Simulation summary

formula, space group, system, method, remark, result, experimental value
P2 Si3 Zn1, I-4, -, LAK, -, shear modulus 65 GPa; Young's modulus 159 GPa, -
Ga1 Li1 Mn2, Fm-3m, (2 2 1)-oriented surface, DFT-r2SCAN, -, surface energy 1.33 J/m², -
Ga1 Pa2 Tc1, Fm-3m, -, DFT-r2SCAN, -, density 12.53 g/cm³; energy above competing phases 322 meV/atom; cohesive energy 5.52 eV/atom; states at Fermi level 1.47 per eV per atom, -
S6 Sn1 Ti2, P-31m, -, rev-vdW-DF2, -, net magnetic moment 0.00 μB per atom, -
Cs2MnTe2, Ibam, -, r²SCAN+rVV10, -, largest atomic moment 4.33 μB; magnetisation 0.00 T; lead of parallel spins over the best other order -95 meV per magnetic atom, -
AlMo(BO3)2, Pnn2, -, r²SCAN+U, -, density 4.16 g/cm³; energy above competing phases 105 meV/atom, -
Cs8 Pb3 S4 Sn2, P1, start: r²SCAN, G0W0 from r²SCAN, -, least direct gap by G0W0 from r2SCAN 1.97 eV; excess of the least direct gap over the band gap by G0W0 from r2SCAN 0.13 eV, -
Nb1 O5 Sc2, Pmmn, -, DFT-r2SCAN, -, largest atomic moment 0.46 μB; magnetisation 0.00 T, -
Co1 Ge1 Y1, Pnma, "double counting: fixed, bands: pbesol, kelvin: 600", PBEsol+DMFT at 600 K with a fixed double counting, -, "magnetic ions' share of the states at the poorer edge of the gap by DMFT, taken as 0 if there is no gap or a wide band sets it 0.00 %", -
Ac1 La1 Mn1 Nd1 O3 P1 Te1, P4/nmm, -, DFT-HSE06, 4f moments left out, largest atomic moment 4.12 μB; magnetisation 0.00 T; lead of parallel spins over the best other order -415 meV per magnetic atom, -
C1 In1 Ni1, Pm, -, DFT-r2SCAN, -, density 6.94 g/cm³; energy above competing phases 71 meV/atom, -
Pb1 Pd8, I4/mmm, -, isotropic Eliashberg theory in r²SCAN, -, superconducting temperature by isotropic Eliashberg theory in r2SCAN 0.0 K, -
Ca2MoCu, Cmcm, -, DFT-r2SCAN, -, net magnetic moment 0.00 μB per atom, -
cubic Ag3PO4, -, -, r²SCAN+rVV10, -, formation energy -1.24 eV per atom, formation enthalpy -988.31 kJ/mol
O4 Ta1 Ti1, I4_1/a, -, r²SCAN+U, -, shear modulus 106 GPa; Young's modulus 275 GPa, -
CsCuFe2Se3S, Imm2, -, DFT-r2SCAN, -, formation energy -0.65 eV per atom, -
P4 W1, Pmc2_1, spin polarisation off, r²SCAN+rVV10, -, volume 17.4 Å³ per atom, -
Cu1 Fe1 O5 Sr1 Tm1, P4mm, (1 0 2)-oriented surface, r²SCAN+U, -, surface energy 1.10 J/m², -
Ru8 Si7 V1, Pm-3m, -, DFT-r2SCAN, -, formation energy -0.63 eV per atom, -
Sr3Au2O4, C2/m, -, DFT-r2SCAN, -, volume 17.9 Å³ per atom, -
LaVF7, P-1, -, r²SCAN+U+rVV10, the magnetic order is undecided, largest atomic moment 0.77 μB; magnetisation 0.10 T; lead of parallel spins over the best other order 0.0 meV per magnetic atom, -
Al1 Be2 Cu1 Fe2, P4/mmm, (1 0 3)-oriented surface, DFT-r2SCAN, -, surface energy 1.98 J/m², -
Mg1 P2 Sn2, R-3m, -, r²SCAN+rVV10, -, theoretical band gap 0.00 eV, -
Co2 Ga3 Hf4 Mn3, C2/m, -, DFT-r2SCAN, -, theoretical band gap 0.00 eV, -